Relaxed structures from a DFT study of the ligand transfer F* + GaCl3 → Cl* + GaFCl2, which hands Cl to a top Al atom (originally bonded to 4 F and 2 O) on amorphous AlOF

They can include metastable forms and reference structures, such as a clean host or a free molecule. Learned potentials proposed many of the starting structures, and made any amorphous part.

A slab (Al36Cl3F36GaO36), relaxed in r2SCAN+rVV10 with the first 50 atoms held:
112
Lattice="11.8 0 0 0 11.8 0 0 0 25" pbc="T T F"
F 10.697 7.894 6
F 9.956 0.698 6.312
F 0.081 10.541 6.388
F 7.578 2.884 6.626
F 10.168 3.12 6.922
Al 11.182 9.065 7.038
F 0.736 4.896 7.112
F 4.406 11.67 7.09
F 0.494 1.266 7.216
F 5.581 4.692 7.21
Al 8.903 1.732 7.39
Al 10.992 11.716 7.613
F 3.149 5.864 7.743
O 7.801 0.434 7.751
O 10.007 10.14 7.834
Al 11.315 3.894 7.93
F 7.989 8.231 7.868
F 2.638 10.022 7.952
Al 6.657 3.512 8.078
O 0.449 8.503 8.326
O 5.63 2.116 8.474
Al 1.987 4.706 8.517
Al 3.735 11.307 8.586
O 10.121 1.186 8.706
Al 4.669 5.369 8.722
Al 6.506 0.613 8.793
F 8.25 3.054 8.789
O 0.904 3.211 8.783
F 10.396 4.955 8.819
Al 1.187 1.349 8.881
O 0.516 11.398 8.9
O 2.969 1.115 9.017
O 3.532 3.892 8.958
O 5.281 7.063 9.12
Al 8.951 9.459 9.069
Al 6.886 7.761 9.151
Al 1.305 9.852 9.228
F 1.041 6.029 9.378
O 5.343 11.234 9.398
Al 4.187 2.355 9.492
O 6.14 4.533 9.494
Al 11.675 7.544 9.806
O 9.956 8.141 9.762
O 7.263 9.385 9.835
O 7.86 6.577 10.014
F 2.766 10.49 10.148
Al 9.255 0.782 10.188
F 3.42 5.972 10.242
F 9.342 10.8 10.253
O 7.462 0.971 10.381
F 0.755 1.457 10.582
O 0.726 8.901 10.714
Al 5.922 10.285 10.81
Al 6.994 5.262 10.9
Al 4.435 7.224 10.889
O 4.88 8.908 10.994
O 4.981 2.056 11.056
Al 9.279 7.046 11.057
O 10.996 6.368 11.157
Al 6.718 2.143 11.51
F 2.424 3.48 11.499
O 10.009 1.187 11.669
O 7.487 3.705 11.729
O 5.575 6.069 11.684
F 0.002 3.476 11.76
F 2.728 1.137 11.995
O 4.716 11.148 11.996
Al 1.188 2.127 12.121
O 3.215 7.778 12.216
Al 11.622 5.155 12.25
O 8.239 5.957 12.299
Al 3.739 9.595 12.274
O 9.201 8.2 12.434
Al 0.613 9.381 12.398
F 6.921 9.889 12.399
Al 4.492 1.059 12.547
O 2.114 10.222 12.843
Al 10.581 0.322 13.037
O 6.329 1.28 13.042
O 1.407 5.414 12.953
O 10.973 10.269 12.97
O 0.548 0.771 13.106
Al 2.828 4.156 13.113
F 10.245 4.672 13.206
F 0.689 7.876 13.242
F 4.103 2.904 13.324
Al 8.313 4.432 13.287
Al 9.287 9.728 13.334
Al 5.428 5.995 13.426
Al 2.363 6.865 13.475
O 8.888 11.469 13.587
F 1.656 2.958 13.715
O 3.763 5.54 13.68
Al 8.178 7.259 13.658
F 6.52 4.739 13.944
O 6.355 7.426 13.879
F 4.674 9.35 13.861
Al 1.885 11.65 13.88
Al 6.436 9.226 14.033
F 3.538 0.487 14.089
Al 7.424 0.479 14.129
F 8.48 2.934 14.056
O 8.175 8.929 14.492
F 8.644 5.917 14.674
F 6.449 10.895 14.708
F 2.493 7.485 15.009
Cl 10.753 1.426 15.313
F 1.409 11.204 15.388
F 7.607 1.147 15.7
Ga 9.122 1.724 16.788
Cl 8.754 3.747 17.253
Cl 9.133 0.203 18.255

A slab (Al36Cl3F36GaO36), relaxed in r2SCAN+rVV10 with the first 50 atoms held:
112
Lattice="11.8 0 0 0 11.8 0 0 0 25" pbc="T T F"
F 10.697 7.894 6
F 9.956 0.698 6.312
F 0.081 10.541 6.388
F 7.578 2.884 6.626
F 10.168 3.12 6.922
Al 11.182 9.065 7.038
F 0.736 4.896 7.112
F 4.406 11.67 7.09
F 0.494 1.266 7.216
F 5.581 4.692 7.21
Al 8.903 1.732 7.39
Al 10.992 11.716 7.613
F 3.149 5.864 7.743
O 7.801 0.434 7.751
O 10.007 10.14 7.834
Al 11.315 3.894 7.93
F 7.989 8.231 7.868
F 2.638 10.022 7.952
Al 6.657 3.512 8.078
O 0.449 8.503 8.326
O 5.63 2.116 8.474
Al 1.987 4.706 8.517
Al 3.735 11.307 8.586
O 10.121 1.186 8.706
Al 4.669 5.369 8.722
Al 6.506 0.613 8.793
F 8.25 3.054 8.789
O 0.904 3.211 8.783
F 10.396 4.955 8.819
Al 1.187 1.349 8.881
O 0.516 11.398 8.9
O 2.969 1.115 9.017
O 3.532 3.892 8.958
O 5.281 7.063 9.12
Al 8.951 9.459 9.069
Al 6.886 7.761 9.151
Al 1.305 9.852 9.228
F 1.041 6.029 9.378
O 5.343 11.234 9.398
Al 4.187 2.355 9.492
O 6.14 4.533 9.494
Al 11.675 7.544 9.806
O 9.956 8.141 9.762
O 7.263 9.385 9.835
O 7.86 6.577 10.014
F 2.766 10.49 10.148
Al 9.255 0.782 10.188
F 3.42 5.972 10.242
F 9.342 10.8 10.253
O 7.462 0.971 10.381
F 0.784 1.47 10.611
O 0.77 8.872 10.695
Al 5.924 10.291 10.817
Al 6.971 5.279 10.871
Al 4.43 7.231 10.9
O 4.868 8.918 10.982
O 4.962 2.047 11.074
Al 9.289 7.098 11.101
O 10.996 6.386 11.183
Al 6.706 2.112 11.509
F 2.428 3.455 11.529
O 10.002 1.256 11.631
O 7.481 3.702 11.651
O 5.581 6.061 11.694
F 11.789 3.521 11.799
O 4.701 11.167 11.988
F 2.669 1.114 12.136
Al 1.153 2.167 12.166
O 3.228 7.786 12.225
Al 11.641 5.207 12.302
Al 3.736 9.618 12.269
O 8.259 5.973 12.39
Al 0.658 9.37 12.365
F 6.889 9.923 12.361
O 9.237 8.251 12.493
Al 4.53 1.051 12.612
O 2.113 10.263 12.829
O 11.019 10.292 12.788
Al 10.592 0.258 12.872
O 1.455 5.425 12.95
O 6.393 1.282 13.051
Al 2.858 4.157 13.134
Al 8.348 4.309 13.109
O 0.452 0.863 13.199
F 10.227 4.722 13.239
F 0.733 7.866 13.214
F 4.128 2.899 13.349
Al 5.478 5.993 13.445
Al 2.401 6.872 13.495
Al 8.138 7.378 13.636
Al 9.469 9.71 13.598
O 3.813 5.532 13.7
O 9.056 11.518 13.727
F 1.668 2.991 13.756
Al 1.888 11.718 13.849
F 8.615 2.867 13.928
O 6.333 7.468 13.862
F 4.641 9.389 13.863
F 6.685 4.792 13.981
Al 6.401 9.323 14.006
F 3.579 0.47 14.141
Al 7.532 0.575 14.247
O 8.082 9.01 14.489
F 6.448 10.975 14.658
F 8.945 6.467 14.911
F 2.547 7.52 15.014
F 1.374 11.277 15.351
Cl 10.861 9.051 15.494
F 7.624 1.232 15.75
Cl 11.698 5.63 16.056
Ga 10.182 7.09 16.31
Cl 8.943 7.251 17.996

A slab (Al36Cl3F36GaO36), relaxed in r2SCAN+rVV10 with the first 50 atoms held:
112
Lattice="11.8 0 0 0 11.8 0 0 0 25" pbc="T T F"
F 10.697 7.894 6
F 9.956 0.698 6.312
F 0.081 10.541 6.388
F 7.578 2.884 6.626
F 10.168 3.12 6.922
Al 11.182 9.065 7.038
F 0.736 4.896 7.112
F 4.406 11.67 7.09
F 0.494 1.266 7.216
F 5.581 4.692 7.21
Al 8.903 1.732 7.39
Al 10.992 11.716 7.613
F 3.149 5.864 7.743
O 7.801 0.434 7.751
O 10.007 10.14 7.834
Al 11.315 3.894 7.93
F 7.989 8.231 7.868
F 2.638 10.022 7.952
Al 6.657 3.512 8.078
O 0.449 8.503 8.326
O 5.63 2.116 8.474
Al 1.987 4.706 8.517
Al 3.735 11.307 8.586
O 10.121 1.186 8.706
Al 4.669 5.369 8.722
Al 6.506 0.613 8.793
F 8.25 3.054 8.789
O 0.904 3.211 8.783
F 10.396 4.955 8.819
Al 1.187 1.349 8.881
O 0.516 11.398 8.9
O 2.969 1.115 9.017
O 3.532 3.892 8.958
O 5.281 7.063 9.12
Al 8.951 9.459 9.069
Al 6.886 7.761 9.151
Al 1.305 9.852 9.228
F 1.041 6.029 9.378
O 5.343 11.234 9.398
Al 4.187 2.355 9.492
O 6.14 4.533 9.494
Al 11.675 7.544 9.806
O 9.956 8.141 9.762
O 7.263 9.385 9.835
O 7.86 6.577 10.014
F 2.766 10.49 10.148
Al 9.255 0.782 10.188
F 3.42 5.972 10.242
F 9.342 10.8 10.253
O 7.462 0.971 10.381
F 0.814 1.435 10.606
O 0.753 8.88 10.711
Al 5.938 10.294 10.816
Al 6.994 5.259 10.906
Al 4.459 7.216 10.896
O 4.903 8.907 11.014
O 4.951 2.047 11.092
Al 9.279 7.042 11.056
O 11.008 6.379 11.165
Al 6.708 2.13 11.528
O 10.044 1.221 11.617
F 2.425 3.445 11.641
F 11.778 3.485 11.7
O 7.487 3.693 11.714
O 5.585 6.062 11.701
O 4.728 11.158 12.001
F 2.666 1.076 12.177
Al 1.139 2.146 12.151
Al 11.605 5.142 12.244
O 3.206 7.809 12.21
O 8.28 5.936 12.287
Al 3.76 9.619 12.275
O 9.207 8.209 12.42
Al 0.655 9.375 12.382
F 6.98 9.947 12.377
Al 4.534 1.05 12.628
O 2.124 10.249 12.835
Al 10.591 0.237 12.884
O 10.98 10.229 12.874
O 1.361 5.389 13.002
O 6.372 1.279 13.067
O 0.45 0.8 13.173
F 10.26 4.663 13.224
Al 2.783 4.106 13.337
Al 8.324 4.401 13.264
F 0.774 7.898 13.296
Al 9.288 9.74 13.331
Al 2.357 6.816 13.37
F 4.065 2.857 13.459
Al 5.454 6.017 13.471
O 3.753 5.578 13.593
Al 8.202 7.267 13.638
O 8.993 11.521 13.635
F 1.527 2.906 13.754
O 6.404 7.485 13.752
Al 1.911 11.718 13.837
F 6.555 4.732 13.921
F 4.69 9.353 13.866
F 8.57 2.892 13.997
Al 6.476 9.27 14.012
F 3.608 0.423 14.161
Al 7.512 0.588 14.25
O 8.209 8.94 14.494
F 8.65 5.941 14.678
F 6.506 10.914 14.673
F 2.441 7.291 15.068
F 1.389 11.238 15.329
F 7.652 1.165 15.779
Cl 2.388 4.273 16.02
Cl 5.234 6.407 16.291
Ga 3.097 6.254 16.573
Cl 2.224 7.161 18.252

A slab (Al36Cl3F36GaO36), relaxed in r2SCAN+rVV10 with the first 50 atoms held:
112
Lattice="11.8 0 0 0 11.8 0 0 0 25" pbc="T T F"
F 10.697 7.894 6
F 9.956 0.698 6.312
F 0.081 10.541 6.388
F 7.578 2.884 6.626
F 10.168 3.12 6.922
Al 11.182 9.065 7.038
F 0.736 4.896 7.112
F 4.406 11.67 7.09
F 0.494 1.266 7.216
F 5.581 4.692 7.21
Al 8.903 1.732 7.39
Al 10.992 11.716 7.613
F 3.149 5.864 7.743
O 7.801 0.434 7.751
O 10.007 10.14 7.834
Al 11.315 3.894 7.93
F 7.989 8.231 7.868
F 2.638 10.022 7.952
Al 6.657 3.512 8.078
O 0.449 8.503 8.326
O 5.63 2.116 8.474
Al 1.987 4.706 8.517
Al 3.735 11.307 8.586
O 10.121 1.186 8.706
Al 4.669 5.369 8.722
Al 6.506 0.613 8.793
F 8.25 3.054 8.789
O 0.904 3.211 8.783
F 10.396 4.955 8.819
Al 1.187 1.349 8.881
O 0.516 11.398 8.9
O 2.969 1.115 9.017
O 3.532 3.892 8.958
O 5.281 7.063 9.12
Al 8.951 9.459 9.069
Al 6.886 7.761 9.151
Al 1.305 9.852 9.228
F 1.041 6.029 9.378
O 5.343 11.234 9.398
Al 4.187 2.355 9.492
O 6.14 4.533 9.494
Al 11.675 7.544 9.806
O 9.956 8.141 9.762
O 7.263 9.385 9.835
O 7.86 6.577 10.014
F 2.766 10.49 10.148
Al 9.255 0.782 10.188
F 3.42 5.972 10.242
F 9.342 10.8 10.253
O 7.462 0.971 10.381
F 0.774 1.476 10.61
O 0.729 8.895 10.706
Al 6.968 5.271 10.876
Al 4.451 7.24 10.917
Al 5.993 10.331 10.855
Al 9.27 7.073 11.049
O 4.946 2.045 11.074
O 5.009 8.9 11.13
O 10.973 6.384 11.188
Al 6.692 2.108 11.51
F 2.369 3.47 11.536
O 10.025 1.254 11.619
O 7.483 3.693 11.65
O 5.583 6.052 11.71
F 11.732 3.517 11.832
O 4.724 11.156 12.036
F 2.648 1.119 12.14
F 7.334 10.412 12.132
Al 1.114 2.157 12.174
O 3.211 7.805 12.206
Al 11.597 5.207 12.32
O 9.024 8.291 12.306
Al 3.766 9.612 12.333
O 8.256 5.959 12.414
Al 0.544 9.42 12.373
Al 4.505 1.06 12.617
O 2.067 10.257 12.836
O 10.82 10.288 12.751
Al 10.547 0.289 12.923
O 1.4 5.447 12.978
O 6.33 1.336 13.071
Al 2.805 4.167 13.138
Al 8.307 4.305 13.135
Al 8.951 9.938 13.051
O 0.43 0.842 13.218
F 0.67 7.921 13.24
F 4.074 2.914 13.348
F 10.227 4.782 13.336
Al 5.445 5.956 13.462
Al 2.363 6.9 13.472
Al 8.068 7.429 13.561
O 3.766 5.542 13.682
O 8.959 11.665 13.709
F 1.617 2.996 13.761
Al 1.871 11.704 13.868
F 8.619 2.881 13.96
F 6.633 4.727 13.952
O 6.284 7.415 13.95
F 4.616 9.367 13.967
F 3.554 0.474 14.15
Al 7.428 0.615 14.277
O 8.035 9.088 14.346
Al 6.271 9.167 14.602
F 6.385 10.967 14.675
F 8.627 6.591 15.034
F 2.504 7.512 15.006
F 1.367 11.27 15.375
F 7.464 1.28 15.78
Ga 7.871 6.988 16.813
Cl 6.182 8.592 16.776
Cl 6.885 5.163 17.172
Cl 9.521 7.809 17.807

A slab (Al36Cl3F36GaO36), relaxed in r2SCAN+rVV10 with the first 50 atoms held:
112
Lattice="11.8 0 0 0 11.8 0 0 0 25" pbc="T T F"
F 10.697 7.894 6
F 9.956 0.698 6.312
F 0.081 10.541 6.388
F 7.578 2.884 6.626
F 10.168 3.12 6.922
Al 11.182 9.065 7.038
F 0.736 4.896 7.112
F 4.406 11.67 7.09
F 0.494 1.266 7.216
F 5.581 4.692 7.21
Al 8.903 1.732 7.39
Al 10.992 11.716 7.613
F 3.149 5.864 7.743
O 7.801 0.434 7.751
O 10.007 10.14 7.834
Al 11.315 3.894 7.93
F 7.989 8.231 7.868
F 2.638 10.022 7.952
Al 6.657 3.512 8.078
O 0.449 8.503 8.326
O 5.63 2.116 8.474
Al 1.987 4.706 8.517
Al 3.735 11.307 8.586
O 10.121 1.186 8.706
Al 4.669 5.369 8.722
Al 6.506 0.613 8.793
F 8.25 3.054 8.789
O 0.904 3.211 8.783
F 10.396 4.955 8.819
Al 1.187 1.349 8.881
O 0.516 11.398 8.9
O 2.969 1.115 9.017
O 3.532 3.892 8.958
O 5.281 7.063 9.12
Al 8.951 9.459 9.069
Al 6.886 7.761 9.151
Al 1.305 9.852 9.228
F 1.041 6.029 9.378
O 5.343 11.234 9.398
Al 4.187 2.355 9.492
O 6.14 4.533 9.494
Al 11.675 7.544 9.806
O 9.956 8.141 9.762
O 7.263 9.385 9.835
O 7.86 6.577 10.014
F 2.766 10.49 10.148
Al 9.255 0.782 10.188
F 3.42 5.972 10.242
F 9.342 10.8 10.253
O 7.462 0.971 10.381
F 0.778 1.474 10.61
O 0.734 8.89 10.704
Al 6.97 5.271 10.878
Al 4.449 7.239 10.918
Al 5.995 10.326 10.861
Al 9.268 7.077 11.046
O 4.942 2.045 11.07
O 5.005 8.898 11.128
O 10.969 6.389 11.198
Al 6.684 2.11 11.501
F 2.381 3.476 11.537
O 10.03 1.262 11.614
O 7.475 3.689 11.65
O 5.589 6.057 11.716
F 11.75 3.517 11.818
O 4.729 11.153 12.036
F 2.658 1.122 12.128
Al 1.127 2.154 12.171
O 3.206 7.803 12.201
F 7.329 10.346 12.173
Al 11.597 5.2 12.32
O 8.984 8.299 12.306
Al 3.761 9.611 12.328
O 8.257 5.939 12.39
Al 0.551 9.417 12.372
Al 4.504 1.058 12.615
O 10.823 10.287 12.716
O 2.067 10.258 12.837
Al 10.557 0.288 12.911
O 1.398 5.445 12.984
O 6.326 1.346 13.06
Al 2.81 4.169 13.142
Al 8.322 4.283 13.126
Al 8.986 9.933 13.068
O 0.439 0.837 13.214
F 0.673 7.918 13.237
F 4.08 2.918 13.35
F 10.209 4.723 13.303
Al 5.452 5.967 13.469
Al 2.358 6.903 13.472
Al 8.075 7.38 13.535
O 3.773 5.546 13.683
O 8.962 11.66 13.683
F 1.623 2.993 13.757
F 8.582 2.838 13.944
O 6.305 7.433 13.948
Al 1.87 11.697 13.88
F 6.666 4.764 13.985
F 4.587 9.355 13.971
F 3.552 0.474 14.145
Al 7.441 0.631 14.25
O 8.076 9.056 14.44
Al 6.228 9.172 14.628
F 6.406 10.96 14.556
F 8.942 6.756 14.899
F 2.516 7.52 15.001
F 1.373 11.27 15.388
F 7.461 1.227 15.779
Cl 10.48 9.686 16.126
Ga 8.786 8.387 16.254
Cl 6.377 8.905 16.785
Cl 8.894 7.029 17.889
